First-principles data

| compound | symmetry | method | remark | result |
|---|---|---|---|---|
| tetragonal MgCr4Pd5Pt2 (001) | No. 123 | r2SCAN | on the MgPd side of (001), C next to Pd, O to Mg and Pd | energy barrier for dissociating gaseous CO2 on the surface (r²SCAN) 0.13 eV; dissociation barrier of adsorbed CO2 (r2SCAN) 0.95 eV; transition-state energy E_TS for dissociative adsorption of CO2 (r²SCAN) 0.13 eV; adsorption energy ΔE_ads of CO2 dissociated into neighboring fragments, calculated with r2SCAN -0.50 eV |
| tetragonal Al2PI3 | No. 122 | r2SCAN | - | formation energy -0.7 eV per atom |
| tetragonal NiSi5P4 | No. 82 | HSE06 with spin-orbit coupling | - | difference between the direct and fundamental band gaps (HSE06+SOC) 0.63 eV; spin–orbit lowering of the HSE06 gap E_g 0.01 eV |
| orthorhombic SrMgSi | No. 62 | r2SCAN | - | mean atomic volume 25 Å³ per atom |
| Cs6HfTeF8 | Fm-3m | r2SCAN+rVV10 | - | formation energy -3.1 eV per atom |
| monoclinic Gd15Ti9O40 | No. 6 | r2SCAN | the magnetic order is undecided | net magnetization 0.1 μB per atom |
| orthorhombic ScTi4N5 | No. 71 | r2SCAN | - | mean atomic volume 10 Å³ per atom |
| triclinic Mg4TiN4 | No. 2 | G0W0@r2SCAN | - | fast impact-ionisation onset E_onset (electrons, G0W0) 6.9 eV; G0W0 onset of fast hole-initiated impact ionisation 12.3 eV; one-shot GW lifetime of electrons 15 eV above the bottom of the conduction band 0.75 fs; computed G0W0 band gap used for the impact ionization rates 3.06 eV |